Calculated properties

compound & space group & functional & result \\
\hline
C$_{10}$H$_{18}$CuN$_{2}$O$_{8}$ & P2$_{1}$/c & r2SCAN+rVV10 & effective hole mass parallel to b 4.6 m₀ \\
KCuS$_{2}$O$_{8}$ & P-1 & r2SCAN meta-GGA & m$_{h}$* (5° from b) 3.2 m₀; hole effective mass at 6° from the a* axis 9.2 m₀; effective mass of holes at 3° to the ab-plane normal 45 m₀ \\
RhSrAtO$_{6}$ & P312 & r2SCAN meta-GGA & hole eff. mass (ab plane) 2.8 m₀; c-axis hole effective mass 5.8 m₀ \\
TaCu$_{3}$TeSe$_{3}$ & R3m & r2SCAN meta-GGA & hole eff. mass (ab plane) 0.77 m₀; c-axis hole effective mass 0.61 m₀ \\
Li$_3$Y$_3$MnS$_8$ & R$\bar{3}$m, no. 166 & r2SCAN meta-GGA & hole eff. mass (ab plane) 2.0 m₀; c-axis hole effective mass 0.62 m₀ \\
SrGeV$_{2}$O$_{8}$ & P-3 & r2SCAN meta-GGA & hole eff. mass (ab plane) 3.0 m₀; c-axis hole effective mass 3.3 m₀ \\
CsPtS$_{2}$O$_{8}$ & P-1 & r2SCAN meta-GGA & hole effective mass at 5° from the a axis 2.1 m₀; hole effective mass at 12° from the normal to the ac plane 15 m₀ \\
ordered Sr$_{0.75}$Ca$_{0.25}$Po & Cmmm & r2SCAN+rVV10 & c-axis hole effective mass 0.58 m₀; effective hole mass parallel to b 0.58 m₀; effective mass of holes in the a direction 0.59 m₀ \\
NaBC4O8 & Cmcm & r2SCAN meta-GGA & c-axis hole effective mass 6.7 m₀; effective mass of holes in the a direction 16 m₀; effective hole mass parallel to b 18 m₀ \\
WCuBa$_{2}$O$_{6}$ & I4/mmm & r2SCAN meta-GGA & hole eff. mass (ab plane) 4.4 m₀; c-axis hole effective mass 0.90 m₀ \\
CeBa$_{2}$F$_{8}$ & C2/m & r2SCAN meta-GGA & effective hole mass parallel to b 9.2 m₀ \\
Cu$_{2}$BaP$_{2}$Se$_{6}$ & P-1 & r2SCAN+rVV10 & hole mass along an axis tilted 13° from [111] 1.2 m₀; hole mass along an axis tilted 8° from [1−11] 2.9 m₀; hole mass along an axis tilted 12° from [10−1] 3.1 m₀ \\
Tm$_{5}$As$_{2}$O$_{10}$Cl & C2/m & r2SCAN meta-GGA & hole effective mass at 6° from the a axis 1.5 m₀; effective mass of holes at 6° to the ab-plane normal 12 m₀; effective hole mass parallel to b 13 m₀ \\
Ru$_{3}$TiBa$_{4}$O$_{12}$ & R-3m & r2SCAN meta-GGA & hole eff. mass (ab plane) 4.8 m₀; c-axis hole effective mass 3.1 m₀ \\
RhTe6Br3 & R-3c & r2SCAN+rVV10 & hole eff. mass (ab plane) 0.84 m₀; c-axis hole effective mass 1.1 m₀ \\
Sr$_{2}$OTe & P4/nmm & r2SCAN+rVV10 & hole eff. mass (ab plane) 4.7 m₀; c-axis hole effective mass 0.32 m₀ \\
CdO & I4/m & r2SCAN meta-GGA & hole eff. mass (ab plane) 2.1 m₀; c-axis hole effective mass 1.3 m₀ \\
C$_{20}$H$_{22}$N$_{4}$O$_{6}$ & P-1 & r2SCAN+rVV10 & hole effective mass at 4° from the a axis 1.9 m₀; hole mass along an axis tilted 10° from [1−1−1] 8.5 m₀; hole mass along an axis tilted 14° from [01−1] 12 m₀ \\
Zr$_{2}$ON$_{2}$ & I4/mmm & r2SCAN meta-GGA & hole eff. mass (ab plane) 0.49 m₀ \\
GaZrF5 & C2/c & r2SCAN meta-GGA & effective mass of holes at 8° to the ab-plane normal 1.2 m₀; effective hole mass parallel to b 2.4 m₀; hole effective mass at 8° from the a axis 3.2 m₀ \\
CuSc$_2$B$_4$O$_{10}$ & P2$_1$/c, no. 14 & r2SCAN meta-GGA & effective hole mass parallel to b 48 m₀ \\
CoCaRbCl$_{5}$ & C2/c & r2SCAN+U+rVV10 & hole effective mass at 5° from the a axis 9.5 m₀; effective hole mass parallel to b 11 m₀; effective mass of holes at 5° to the ab-plane normal 21 m₀ \\
Ta$_{2}$ZnO$_{6}$ & Imm2 & r2SCAN meta-GGA & effective mass of holes in the a direction 1.3 m₀; c-axis hole effective mass 3.2 m₀; effective hole mass parallel to b 4.1 m₀ \\
C$_{12}$H$_{9}$I$_{2}$N$_{3}$Pb & Cc & r2SCAN+rVV10 & m*$_{h}$ (∥ [101]) 1.7 m₀; effective hole mass parallel to b 3.8 m₀; hole mass along an axis tilted 13° from [10−1] 4.6 m₀ \\
In$_{3}$Tl$_{4}$NaBr$_{8}$ & R-3m & r2SCAN+rVV10 & hole eff. mass (ab plane) 0.36 m₀; c-axis hole effective mass 0.35 m₀ \\
rhombohedral FeLaO$_{3}$ & - & r2SCAN+U & hole eff. mass (ab plane) 1.2 m₀; c-axis hole effective mass 0.98 m₀ \\
AgRb$_{2}$F$_{6}$ & C2/m & r2SCAN meta-GGA & effective hole mass parallel to b 18 m₀ \\
RhBa$_{6}$N$_{2}$Br$_{3}$ & C2/m & r2SCAN+rVV10 & hole mass along an axis tilted 7° from [10−1] 1.4 m₀; m*$_{h}$ (∥ [101]) 3.4 m₀; effective hole mass parallel to b 6.3 m₀ \\
C$_{11}$H$_{10}$AuCl$_{4}$N & P-1 & r2SCAN+rVV10 & hole mass along an axis tilted 12° from [01−1] 16 m₀; hole effective mass at 25° from the normal to the ac plane 45 m₀ \\
CeLa$_{2}$Br$_{6}$ & C2/m & r2SCAN+rVV10 & effective hole mass parallel to b 3.9 m₀; hole mass along an axis tilted 24° from [101] 13 m₀ \\
PtSiP & Pbca & r2SCAN meta-GGA & c-axis hole effective mass 0.12 m₀; effective mass of holes in the a direction 0.39 m₀; effective hole mass parallel to b 0.69 m₀ \\
Ra3Sc4O9 & R-3m & r2SCAN meta-GGA & hole eff. mass (ab plane) 1.7 m₀; c-axis hole effective mass 6.2 m₀ \\